Relaxed structures from a DFT study of N on O's site near the interface of Al2O3 on Al0.25Ga0.75N(0001)

They can include metastable forms and reference structures, such as a clean host or a free molecule. Learned potentials proposed many of the starting structures, and made any amorphous part.

A periodic cell (Al142Ga112H8N151O157, net moment 1 μB), relaxed in HSE06:
570
Lattice="11.037 11.47 0 -11.92 11.47 0 -0.3357 -0.4538 23.5157" pbc="T T T"
N -8.433 12.355 0.019
N 3.047 12.356 0.019
N -6.348 14.65 0.047
N 5.132 14.65 0.05
N 2.525 3.998 0.12
N -0.532 4.796 0.119
N -3.64 5.496 0.075
N 0.797 10.092 0.068
N 2.084 15.469 0.123
N -0.974 16.264 0.12
N -4.082 16.965 0.074
N 0.356 21.561 0.069
N 0.353 1.683 0.207
N 4.706 6.291 0.209
N -4.562 8.593 0.191
N 6.914 8.594 0.193
N -0.088 13.153 0.207
N -3.201 13.869 0.158
N 8.279 13.869 0.16
N 4.265 17.761 0.211
N 1.731 7.082 0.285
N -1.44 7.844 0.324
N -7.536 9.329 0.257
N 3.943 9.331 0.264
N -2.368 10.922 0.329
N 9.11 10.921 0.336
N -5.389 11.634 0.323
N 6.09 11.634 0.326
N 1.289 18.552 0.286
N -1.885 19.314 0.332
Al -6.752 12.93 0.73
Al 4.729 12.93 0.732
Ga -9.741 13.649 0.726
Ga 1.738 13.65 0.726
Ga -4.577 15.189 0.691
Ga 6.904 15.189 0.692
Ga -1.006 3.007 0.755
Ga 1.218 5.254 0.806
Ga -1.911 6.001 0.809
Ga -4.945 6.764 0.784
Ga -8.917 10.624 0.762
Ga 2.561 10.626 0.764
Ga -0.527 11.341 0.811
Ga -1.448 14.476 0.755
Ga -7.606 15.934 0.768
Ga 3.874 15.935 0.771
Ga 0.776 16.725 0.807
Ga -2.354 17.47 0.811
Ga -5.387 18.234 0.784
Ga -0.967 22.81 0.812
Al 3.482 7.574 0.852
Ga 0.351 8.352 0.854
Ga -2.815 9.093 0.898
Ga 8.661 9.093 0.903
Al -5.818 9.836 0.864
Al 5.661 9.837 0.869
Al -3.642 12.188 0.883
Al 7.838 12.189 0.887
Al 3.04 19.045 0.851
Ga -0.091 19.823 0.856
N -0.969 2.971 2.71
N 4.308 4.491 2.729
N -4.962 6.8 2.739
N 6.515 6.799 2.74
N 3.392 7.561 2.739
N -8.934 10.67 2.724
N 2.544 10.67 2.725
N -6.756 12.865 2.676
N 4.723 12.865 2.677
N -9.773 13.64 2.703
N 1.706 13.64 2.703
N -1.411 14.441 2.708
N -4.529 15.197 2.691
N 6.95 15.197 2.692
N 3.867 15.961 2.731
N 2.951 19.032 2.738
N 1.233 5.303 2.76
N -1.873 6.015 2.765
N 0.387 8.308 2.796
N -2.759 9.091 2.816
N 8.718 9.091 2.82
N -5.825 9.892 2.75
N 5.653 9.892 2.754
N -0.536 11.372 2.753
N 10.942 11.372 2.755
N -3.685 12.153 2.762
N 7.794 12.154 2.765
N 0.792 16.773 2.761
N -2.315 17.484 2.767
N -0.055 19.778 2.797
Ga 2.543 3.977 3.346
Ga -7.617 9.367 3.348
Ga 3.861 9.367 3.35
Al -5.424 11.654 3.338
Al 6.055 11.654 3.341
Al -8.484 12.402 3.337
Al 2.995 12.402 3.338
Ga -6.289 14.665 3.32
Ga 5.191 14.665 3.321
Ga 2.102 15.447 3.345
Ga 0.36 1.699 3.356
Ga -0.535 4.748 3.381
Ga -3.653 5.504 3.358
Ga 4.746 6.284 3.354
Al 1.676 7.045 3.376
Ga -1.416 7.807 3.383
Ga -4.531 8.579 3.405
Ga 6.946 8.579 3.408
Ga 0.802 10.116 3.399
Ga -2.321 10.89 3.392
Ga 9.157 10.89 3.394
Ga -0.082 13.169 3.354
Ga -3.192 13.947 3.353
Ga 8.288 13.947 3.355
Ga -0.977 16.217 3.381
Ga -4.095 16.973 3.359
Ga 4.305 17.755 3.353
Al 1.234 18.515 3.376
Ga -1.858 19.276 3.383
Ga 0.362 21.587 3.399
N 6.076 11.649 5.242
N -5.403 11.65 5.24
N 0.309 1.723 5.315
N -2.699 2.477 5.315
N 2.54 3.977 5.3
N -0.555 4.707 5.342
N -3.671 5.545 5.312
N -6.687 6.315 5.311
N 4.79 6.315 5.313
N 1.661 7.035 5.276
N -1.447 7.839 5.334
N -7.643 9.388 5.299
N 3.835 9.387 5.301
N -10.657 10.128 5.345
N 0.822 10.127 5.345
N -2.309 10.84 5.346
N 9.169 10.839 5.347
N -8.519 12.369 5.256
N 2.959 12.368 5.256
N -0.133 13.193 5.313
N -3.141 13.947 5.313
N -6.28 14.685 5.28
N 5.2 14.685 5.28
N 2.099 15.447 5.298
N -0.996 16.177 5.341
N -4.113 17.015 5.313
N 1.22 18.506 5.275
N -1.889 19.308 5.335
N -4.493 8.563 5.356
N 6.984 8.562 5.359
Ga 2.093 2.193 5.946
Al -0.978 2.959 5.946
Ga -4.067 3.735 5.916
Ga 4.315 4.507 5.892
Ga -1.877 6.027 5.921
Al -4.951 6.807 5.908
Al 6.526 6.806 5.91
Ga -8.052 7.583 5.913
Ga 3.425 7.582 5.916
Ga 0.344 8.327 5.936
Al -2.747 9.086 5.929
Al 8.731 9.086 5.93
Ga -5.849 9.87 5.911
Ga 5.628 9.869 5.913
Al -8.931 10.633 5.923
Al 2.548 10.633 5.924
Ga -3.638 12.152 5.922
Ga 7.841 12.151 5.924
Ga -6.748 12.901 5.899
Ga 4.731 12.9 5.899
Ga 1.652 13.663 5.943
Al -1.42 14.429 5.944
Ga -4.51 15.204 5.916
Ga 3.875 15.977 5.889
Ga 0.778 16.724 5.948
Ga -2.319 17.496 5.92
Ga -0.097 19.798 5.935
Ga -0.093 -0.08 5.961
Ga 1.219 5.254 5.951
Ga -0.534 11.39 5.96
N 4.267 4.498 7.834
N -4.946 6.809 7.797
N 6.53 6.808 7.799
N -2.726 9.101 7.826
N 8.752 9.101 7.827
N -8.913 10.609 7.824
N 2.566 10.609 7.825
N 3.828 15.968 7.831
N -0.059 -0.049 7.92
N 2.057 2.23 7.925
N -0.981 2.907 7.859
N -4.042 3.703 7.87
N 1.25 5.228 7.928
N -1.861 6.014 7.863
N -8.046 7.624 7.867
N 3.43 7.623 7.87
N 0.348 8.316 7.886
N -5.894 9.879 7.859
N 5.583 9.878 7.861
N -0.499 11.422 7.918
N -3.637 12.179 7.881
N 7.842 12.177 7.883
N -6.761 12.919 7.852
N 4.717 12.918 7.851
N 1.616 13.7 7.921
N -1.423 14.378 7.856
N -4.485 15.172 7.87
N 0.809 16.698 7.925
N -2.303 17.483 7.862
N -0.094 19.787 7.884
Ga -6.721 6.301 8.412
Ga 4.755 6.3 8.417
Ga -4.518 8.621 8.436
Ga 6.96 8.62 8.435
Ga -6.295 14.709 8.44
Ga 5.185 14.708 8.437
Al 0.329 1.691 8.542
Al -2.731 2.451 8.457
Al 2.57 3.973 8.482
Ga -0.573 4.72 8.504
Ga -3.638 5.526 8.466
Ga 1.678 7.054 8.51
Ga -1.422 7.795 8.503
Al -7.622 9.38 8.464
Al 3.855 9.379 8.468
Ga -10.67 10.096 8.532
Ga 0.809 10.096 8.533
Ga -2.285 10.889 8.495
Ga 9.194 10.888 8.498
Ga -5.42 11.665 8.498
Ga 6.058 11.664 8.498
Ga -8.524 12.393 8.507
Ga 2.953 12.394 8.507
Al -0.112 13.163 8.538
Al -3.172 13.922 8.457
Al 2.131 15.442 8.476
Ga -1.013 16.191 8.501
Ga -4.08 16.995 8.465
Ga 1.238 18.525 8.503
Ga -1.863 19.265 8.501
N -2.702 2.471 10.341
N -6.707 6.281 10.332
N 4.768 6.28 10.339
N -3.143 13.945 10.34
N 2.65 3.983 10.396
N -3.667 5.541 10.415
N -4.539 8.703 10.37
N 6.939 8.7 10.369
N -7.623 9.416 10.361
N 3.853 9.414 10.366
N -2.264 10.888 10.441
N 9.215 10.885 10.445
N -6.319 14.745 10.378
N 5.164 14.744 10.374
N 2.213 15.453 10.388
N -4.109 17.009 10.414
N -1.857 19.231 10.448
N 0.304 1.683 10.495
N -0.605 4.701 10.476
N 1.693 7.028 10.486
N -1.416 7.763 10.45
N -10.627 10.045 10.498
N 0.852 10.047 10.498
N -5.457 11.679 10.46
N 6.019 11.678 10.46
N -8.55 12.363 10.477
N 2.927 12.365 10.478
N -0.137 13.158 10.489
N -1.043 16.172 10.473
N 1.254 18.5 10.477
Ga -4.072 3.72 10.913
Ga 1.23 5.2 10.897
Ga -4.516 15.19 10.915
Ga 0.794 16.672 10.887
Al -1.023 2.934 11.04
Al 4.381 4.565 10.994
Ga -4.973 6.871 10.957
Ga 6.505 6.869 10.955
Ga -7.981 7.6 10.966
Ga 3.494 7.598 10.978
Ga -2.73 9.112 10.995
Ga 8.748 9.108 10.996
Al -5.885 9.912 10.986
Al 5.594 9.91 10.982
Ga -6.794 12.985 11.023
Ga 4.683 12.987 11.023
Al -1.462 14.407 11.039
Al 3.944 16.034 10.983
Ga 2.087 2.228 11.06
Ga 0.34 8.259 11.144
Al -8.924 10.601 11.105
Al 2.554 10.605 11.107
Ga -3.637 12.162 11.052
Ga 7.839 12.16 11.054
Ga 1.644 13.704 11.063
Ga -0.1 19.726 11.14
Ga -1.941 6.015 11.171
Ga -11.979 11.285 11.181
Ga -0.5 11.294 11.17
Ga -2.381 17.483 11.167
H -3.596 12.193 12.592
H 7.871 12.186 12.594
O 1.135 4.983 12.731
O -4.871 7.358 12.721
O 6.606 7.351 12.718
O -6.149 9.914 12.726
O 5.336 9.908 12.722
O -4.586 14.842 12.749
O 6.902 14.847 12.747
O 0.718 16.46 12.716
O -7.596 7.485 12.768
O 3.871 7.48 12.784
O -2.401 8.968 12.817
O -7.174 13.488 12.844
O 4.303 13.499 12.842
O -7.196 16.232 12.764
O 4.297 16.234 12.75
O -2.843 20.424 12.816
O -1.072 2.976 12.867
O -8.889 10.783 12.9
O 2.596 10.795 12.905
O -1.513 14.45 12.865
O 1.887 2.418 12.989
O -2.469 6.122 13.007
O 0.239 7.881 13.047
O -0.241 10.748 12.975
O 1.439 13.9 12.988
O -2.913 17.58 13.002
O -0.2 19.341 13.041
O -0.681 22.191 12.987
Al -3.313 7.659 13.556
Al -6.228 14.853 13.629
Al 5.258 14.858 13.624
Al -3.755 19.115 13.551
Al 0.521 3.531 13.655
Al -6.151 8.301 13.691
Al 5.332 8.293 13.692
Al -3.163 14.322 13.745
Al 0.071 15.035 13.667
Al -2.721 2.859 13.757
Al 3.989 6.046 13.816
Al 0.83 6.374 13.789
Al -7.317 10.739 13.835
Al 4.173 10.741 13.828
Al 3.558 17.516 13.792
Al 0.399 17.84 13.782
Al -0.896 9.217 13.936
Al -1.339 20.653 13.943
Al -8.582 13.614 13.982
Al 2.892 13.637 13.98
Al -10.336 11.14 14.185
Al 1.139 11.177 14.173
O -0.369 5.409 14.637
O -3.224 12.754 14.62
O 8.262 12.751 14.619
O -0.801 16.82 14.592
O 1.975 17.639 14.644
O 2.397 6.155 14.671
O 6.983 8.56 14.748
Al -2.152 5.723 14.799
O -4.511 8.568 14.751
O -6.364 11.868 14.816
O 5.111 11.881 14.81
O 3.726 14.994 14.848
Al -2.581 17.174 14.79
O -6.371 6.786 14.909
O 5.121 6.783 14.911
O -7.232 9.308 14.865
O 4.27 9.317 14.864
O -7.762 14.975 14.854
O -1.909 7.616 14.997
O -8.804 12.134 14.984
O 2.666 12.165 14.99
O -2.888 15.424 15.048
O -2.308 19.066 14.981
O 0.449 0.786 15.067
O -2.43 3.963 15.059
O 0.716 9.678 15.103
O -2 10.206 15.105
O 9.484 10.188 15.107
O 0.001 12.284 15.059
O -5.219 14.382 15.084
O 6.277 14.386 15.073
O 0.31 21.107 15.121
Al -1.749 11.925 15.257
Al 9.733 11.907 15.253
O 0.8 3.335 15.392
Al -4.865 12.554 15.435
Al 6.618 12.556 15.43
O 0.41 14.826 15.401
O -3.962 5.848 15.525
O -4.386 17.32 15.531
Al -3.461 9.54 15.834
Al 8.018 9.54 15.837
Al -4.967 7.241 16.003
Al 6.527 7.24 16.003
Al -3.968 4.14 16.187
Al -4.406 15.607 16.182
Al -0.165 4.702 16.33
Al -0.554 16.211 16.327
O -4.195 11.01 16.405
O 7.272 11.005 16.4
Al -7.392 12.208 16.356
Al 4.087 12.239 16.35
Al 1.921 17.817 16.415
Al 2.321 6.26 16.459
Al 0.538 1.91 16.562
Al -7.445 9.023 16.552
Al 4.08 9.059 16.561
Al 0.114 13.404 16.557
Al -7.543 15.295 16.597
Al 3.916 15.332 16.59
O -8.959 8.097 16.728
N 2.493 8.105 16.674
O -1.174 1.252 16.785
O -1.759 5.697 16.832
Al 0.947 9.173 16.765
O -1.602 12.756 16.781
O -2.164 17.158 16.817
Al 0.552 20.573 16.773
Al -1.855 7.476 16.924
O 0.305 17.614 16.861
Al -2.26 18.938 16.902
O 0.741 6.001 16.99
O -3.508 8.178 16.985
O -5.757 12.799 17.034
O 5.73 12.817 17.026
O -3.911 19.642 16.972
O -8.096 13.707 17.14
O 3.383 13.738 17.141
O -6.172 7.938 17.222
O 5.359 7.968 17.226
O -5.972 15.873 17.235
O 5.494 15.884 17.233
O 3.29 5.059 17.309
O -0.698 8.791 17.303
O -7.52 10.65 17.3
O 3.982 10.689 17.305
O 2.83 16.583 17.288
O -1.107 20.244 17.303
O -0.233 3.374 17.556
O -0.638 14.883 17.555
O -2.988 3.689 17.671
O -3.417 15.173 17.667
Al -4.747 11.75 17.929
Al 6.722 11.751 17.924
Al -1.869 2.365 17.956
O -10.413 12.787 17.999
O 1.069 12.793 17.999
Al -2.302 13.854 17.955
O -9.913 9.798 18.364
O 1.559 9.81 18.371
Al -2.403 5.234 18.564
O -3.428 12.573 18.649
Al -2.836 16.715 18.559
O 8.044 12.559 18.654
Al -8.664 13.696 18.813
Al 2.829 13.707 18.819
O -1.754 7.12 18.87
Al -6.416 7.581 18.945
Al 5.07 7.585 18.934
O -2.19 18.58 18.862
Al -1.207 9.203 18.991
Al -1.643 20.671 18.977
O -5.577 10.705 19.088
O 5.902 10.71 19.093
Al -10.402 11.377 19.105
Al 1.075 11.391 19.113
Al -6.031 16.018 19.054
Al 5.446 16.014 19.054
O 2.095 3.578 19.228
Al 2.934 5.204 19.247
O 3.73 8.73 19.225
O -2.8 10.019 19.228
O 8.682 10.009 19.228
Al -7.397 10.565 19.215
Al 4.082 10.575 19.21
O -0.636 10.92 19.195
O 1.665 15.061 19.219
Al 2.483 16.691 19.247
O -1.077 22.385 19.19
Al 0.266 3.354 19.338
O 4.654 5.924 19.3
O -7.741 8.727 19.268
Al -0.164 14.834 19.339
O 4.205 17.387 19.304
O 1.706 6.568 19.374
O 1.238 18.031 19.359
O -0.932 2.05 19.494
O -0.841 4.835 19.497
Al 1.937 8.37 19.54
O -8.527 11.989 19.474
O 2.952 11.998 19.479
O -1.362 13.531 19.484
O -7.144 14.671 19.531
O 4.345 14.663 19.536
O -1.277 16.311 19.501
Al 1.498 19.834 19.53
O -3.954 5.114 19.579
Al -2.077 11.861 19.571
Al 9.399 11.85 19.574
O -4.391 16.588 19.577
Al -0.176 6.562 19.676
Al -4.377 9.603 19.731
Al 7.103 9.608 19.737
Al -0.629 18.041 19.7
O -4.995 8.014 19.814
O 6.479 8.021 19.822
O 0.119 8.422 19.958
O -0.328 19.895 19.962
O -10.34 11.118 21.023
O 1.137 11.127 21.027
O 0.536 3.523 21.224
O 3.046 5.028 21.176
O -7.5 10.525 21.193
O 3.976 10.521 21.185
O -5.216 13.477 21.227
O 6.265 13.472 21.233
O 0.101 14.998 21.222
O 2.598 16.508 21.177
O -9.437 8.583 21.35
O -2.64 11.997 21.295
O 8.838 11.991 21.299
O -0.668 6.282 21.45
O 2.045 8.596 21.352
O -8.519 13.666 21.432
O 2.96 13.672 21.434
Al -6.706 14.327 21.42
Al 4.778 14.326 21.426
O 5.343 16.149 21.43
O -6.134 16.151 21.426
O -2.553 3.765 21.483
Al -3.897 5.042 21.521
O -4.252 9.671 21.502
O 7.226 9.674 21.508
Al 2.738 11.844 21.55
O -2.993 15.235 21.482
Al -4.338 16.514 21.516
O -1.117 17.754 21.462
O -3.469 6.839 21.61
O -6.664 7.554 21.605
O 4.807 7.559 21.605
O -1.461 9.195 21.622
Al 0.468 9.521 21.634
Al -8.742 11.84 21.55
O -3.914 18.312 21.612
O -1.905 20.662 21.633
Al 0.026 20.985 21.633
Al 2.231 3.548 21.748
Al -0.894 4.463 21.715
Al -1.335 15.932 21.717
Al -4.862 7.988 21.761
Al 6.612 7.991 21.761
Al -3.6 13.508 21.778
Al 7.883 13.505 21.779
Al 1.794 15.025 21.754
Al 4.46 5.811 21.856
Al -7.816 8.919 21.905
Al 3.663 8.923 21.917
Al 4.019 17.28 21.859
Al -1.854 7.453 22.01
Al -2.74 10.392 22.025
Al 8.739 10.389 22.033
Al -2.303 18.926 22.021
H 0.01 1.207 22.704
H -0.43 12.677 22.703
H 1.365 6.651 22.782
H -5.697 11.16 22.815
H 5.785 11.159 22.818
H 0.923 18.123 22.783
